DFT results

r2SCAN run on Ag4Hg2SeSI4 in Cm, monoclinic finished: Voigt–Reuss–Hill shear modulus = 5.98 GPa, Young's modulus (Voigt–Reuss–Hill average) = 16.60 GPa, energy relative to the composition-weighted average of Ag2HgSI2 and Ag2HgSeI2 in their Cmc21 forms = 0.439 meV atom⁻¹, Poisson's ratio (Voigt–Reuss–Hill average) = 0.388, polycrystalline longitudinal elastic wave velocity vl = 2.293 km s⁻¹, transverse sound velocity vt of the polycrystalline aggregate = 0.983 km s⁻¹
MS-PBEl run on Au2Ag3 in Fdd2, (010) surface, 10.5 Å film (remark: doubtful: a label or description may not fit the structure that was computed) finished: E_vac − EF = 4.21 eV
HSE06 run on corundum-type Mg4Nb2O9 finished: density = 4.419 g/cm3, mean distance to the closest neighbouring atom = 1.954 Å, cell length a = 5.148 Å, c = 13.98 Å, mean separation ⟨d⟩ between niobium and its 6 closest neighbors = 2.000 Å; vs observed: a = 5.171 Å (Nb2Mn4O9 type)
LDA run on In4Al2N3P3 in Cm, neutral In vacancy (next to 1 N and 3 P), 36-atom cell, from the pure elements (remark: doubtful: it includes the strain energy of another functional's geometry) finished: formation energy E_f = 2.58 eV
HSE06 run on 211 MAX phase Nb2AlC, Pb dopant on a Nb site, 1 out of 16 finished: density of states within about 0.4 eV of the Fermi energy = 0.306 states/eV per atom
PBEsol run on Hf2S3Se in P21/m, neutral S vacancy (site 2 of 3), 24-atom cell (remark: doubtful: the moment doesn't fit the electron count, so bands are partly filled on this k-mesh) finished: net spin magnetization integrated over the cell = 1.124 μ_B, largest local magnetic moment (spin contribution) = 0.156 μ_B
TASK run on Ru2Co4PtGeSi4 in I4mm, tetragonal finished: calculated band gap = 0.00 eV
MACE-MPA-0 (machine-learned potential) run on Y4ScSe7 in Cm, monoclinic, neutral antisite Sc on the Y sublattice (site 3 of 4), 36-atom cell, μi = μi(pure element) finished: formation energy E_f = 0.81 eV
r2SCAN run on BaMoF6 in R-3, rhombohedral (remark: doubtful: the run may have ended in a false, metastable or unconverged electronic or spin state) finished: calculated band gap = 0.00 eV
r2SCAN+rVV10 run on CaNiGa6 in P4/mmm, tetragonal, Zn dopant on a Ga site (5-fold site), 1 out of 24 (remark: doubtful: the average over energy may be far from the value at the Fermi level itself, and can even change the other way) finished: density of states within about 0.4 eV of the Fermi energy = 0.259 states/eV per atom
r2SCAN+D3(BJ)-ATM run on SiC in P3m1, trigonal, N dopant on a C site (site 5 of 5), 1 out of 20 finished: calculated max. energy gap near EF = 1.961 eV, calculated energy gap between occupied and unoccupied states = 0.000 eV; vs observed: undoped SiC (4H, P63mc): band gap = 3.23 eV (indirect)
PBEsol run on Ta4Nb5(100) slab in I4/mmm, tetragonal, 4.9-Å-thick slab (remark: doubtful) finished: density of states within about 0.2 eV of the Fermi energy = 0.692 states/eV per atom
r2SCAN run on Ge7Si5C4 in P1, triclinic, B dopant on a C site (site 1 of 4), 1 out of 8 finished: density of states within about 0.4 eV of the Fermi energy = 0.093 states/eV per atom
PBEsol run on Ti3Ru8Al5 in I4mm, tetragonal finished: density of states within about 0.4 eV of the Fermi energy = 0.683 states/eV per atom
PBEsol run on La3ZnIn2(10-10) slab in P-3m1, trigonal, 4.7-Å-thick slab finished: E_vac − EF = 2.97 eV
HSE06 run on AcPtI, neutral antisite I on the Pt sublattice in a sheet, 24-atom cell, μi = μi(pure element) (remark: doubtful: it includes the strain energy of another functional's geometry) finished: formation energy E_f = 1.19 eV
r2SCAN+rVV10 run on Ni2GaO4 in I4_1/amd, tetragonal, Cu dopant on a Ni site, 1 out of 8 (remark: doubtful: it includes the strain energy of another functional's geometry) finished: substitution energy = 1.14 eV
MACE-MPA-0 (machine-learned potential) run on In2SbTe in P4/mmm, tetragonal finished: volume per atom = 29.6 Å³ per atom
r2SCAN run on Co2PtNi2Al3 in Cmmm finished: density of states within about 0.4 eV of the Fermi energy = 0.782 states/eV per atom
r2SCAN+D3(BJ) run on ScAl5N6 in P3m1, trigonal, neutral N self-interstitial, 48-atom supercell finished: net spin magnetization integrated over the cell = 1 μ_B, largest local magnetic moment (spin contribution) = 0.290 μ_B
r2SCAN+rVV10 run on La5PSe4(110) slab in I4/mmm, tetragonal, 9.0-Å-thick slab finished: E_vac − EF = 2.43 eV
MACE-MPA-0 (machine-learned potential) run on Sc6HfZrO2 in Cm, monoclinic finished: transverse sound velocity vt of the polycrystalline aggregate = 3.084 km s⁻¹, ΘD (elastic) = 382.9 K
r2SCAN+rVV10 run on HfCoAs in Pnma, orthorhombic, neutral H interstitial defect, 24-atom cell, μi = μi(pure element) finished: formation energy E_f = 0.54 eV
HISS run on Li2PtH6(111) slab in Fm-3m, cubic, 7.6-Å-thick slab finished: valence band maximum below the vacuum level = 7.29 eV
r2SCAN run on Ta2NbN3 in Amm2, orthorhombic (remark: doubtful: the average over energy may be far from the value at the Fermi level itself, and can even change the other way) finished: density of states within about 0.4 eV of the Fermi energy = 0.061 states/eV per atom
r2SCAN run on Ti2MoGe2Si4, thin (001)-oriented layer, ≈13-Å-thick layer with the outermost Si substituted by Ni, indices in the ordered crystal's lattice basis finished: E_vac − EF = 4.35 eV
HSE06 run on Rb4Ag2PAs in Amm2 finished: density = 4.190 g/cm3, mean distance to the closest neighbouring atom = 3.010 Å, cell length a = 6.260 Å, b lattice parameter = 10.48 Å, c = 8.014 Å, mean separation ⟨d⟩ between rubidium and its 15 closest neighbors = 3.861 Å
PBEsol run on MoVC2 in P-3m1, trigonal finished: volume per atom = 9.7 Å³ per atom
M08-SO run on Mg2SiO4 in P-3m1, trigonal finished: calculated max. energy gap near EF = 9.455 eV, calculated energy gap between occupied and unoccupied states = 9.455 eV; vs observed: Mg2SiO4 (forsterite, Pnma): optical gap = 7.5 eV (single crystal, onset of absorption, possibly excitonic, band gap may be higher, optical transmission)
HSE03 run on Zr2TiAl3 in P6_3/mmc, hexagonal finished: calculated band gap = 0.00 eV
PBEsol run on Ta6WC7 in C2/m finished: density of states within about 0.4 eV of the Fermi energy = 0.340 states/eV per atom, Voigt–Reuss–Hill shear modulus = 221.1 GPa, Young's modulus (Voigt–Reuss–Hill average) = 548.2 GPa, Poisson's ratio (Voigt–Reuss–Hill average) = 0.240, polycrystalline longitudinal elastic wave velocity vl = 6.601 km s⁻¹, transverse sound velocity vt of the polycrystalline aggregate = 3.863 km s⁻¹
MACE-MPA-0 (machine-learned potential) run on GdCo3Ga2 in P6/mmm, hexagonal, neutral Gd monovacancy (6-fold site), 36-atom cell, μi = μi(pure element) finished: formation energy E_f = 3.47 eV